compound	space group	case	theory	remark	result
Sr2CuO2ClI	I4mm	-	r²SCAN	-	D(E) averaged from about 0.2 eV below to about 0.2 eV above EF 0.125 states/eV per atom
Sc4AgCu(1 1 0)	P4/mmm	6.9 Å thin film	PBEsol	-	D(E) averaged from about 0.2 eV below to about 0.2 eV above EF 1.323 states/eV per atom; highest spin moment of any atom 0.000 μB
HfAuAg	P4/nmm	(100) surface, 10.3 Å film	HISS+SOC	doubtful	D(E) averaged from about 0.2 eV below to about 0.2 eV above EF 0.398 states/eV per atom
La2Au(0 0 1)	Pnma	18.8 Å thin film	PBEsol	-	D(E) averaged from about 0.2 eV below to about 0.2 eV above EF 1.106 states/eV per atom
Rh3Sn(1 0 0)	I4/mmm	4.0 Å thin film	SCAN+rVV10	-	D(E) averaged from about 0.2 eV below to about 0.2 eV above EF 1.478 states/eV per atom
Ti3PN(1 1 0)	Cmcm	12.1 Å thin film	LDA	-	D(E) averaged from about 0.2 eV below to about 0.2 eV above EF 0.692 states/eV per atom
Nb2RhCo2(1 0 0)	P4/mbm	6.7 Å thin film	HSE06	doubtful	D(E) averaged from about 0.2 eV below to about 0.2 eV above EF 0.663 states/eV per atom
ZrTi2Se6	C2/m	-	r2SCAN+D3(BJ)	-	D(E) averaged from about 0.2 eV below to about 0.2 eV above EF 0.125 states/eV per atom
BaCoO3(1 0 0)	Cmcm	8.5 Å thin film	PBEsol	-	D(E) averaged from about 0.2 eV below to about 0.2 eV above EF 0.653 states/eV per atom; spin polarization ratio near the Fermi energy -45.18 %
MnFe2Al3	P4/mmm	(101) surface, 5.4 Å film	N12	-	D(E) averaged from about 0.2 eV below to about 0.2 eV above EF 1.000 states/eV per atom; spin polarization ratio near the Fermi energy -39.24 %; highest spin moment of any atom 2.379 μB
Pt2NiCu3	C2/m	-	HSE06	-	D(E) averaged from about 0.2 eV below to about 0.2 eV above EF 0.342 states/eV per atom
YZrCu2Ga2(11-20)	P-6m2	6.4 Å thin film	optB88-vdW	-	D(E) averaged from about 0.2 eV below to about 0.2 eV above EF 0.971 states/eV per atom